Calculated properties

Within DFT-LDA, NbVO5 [Ama2] (remark: doubtful: it includes the strain energy of another functional's geometry) is found to have a ΔE_mix vs. Cc V2O5 and Cc Nb2O5 of -29.45 meV per atom. Within DFT-LDA, Nb3VO10 [P1, No. 1] (remark: doubtful: it includes the strain energy of another functional's geometry) is found to have a ΔE_mix vs. Cc V2O5 and Cc Nb2O5 of -12.69 meV per atom.